formula; symmetry; experiment; functional; calculated bandgap energy [eV]
Ba2 Bi1 In1 Se5; Cmc21, No. 36; optical gap = 1.4 eV (powder, 298 K, diffuse reflectance); HSE06; 1.8
Cu1 In3 Sb2 Te2; P-4m2, No. 115; -; HSE06; 0.5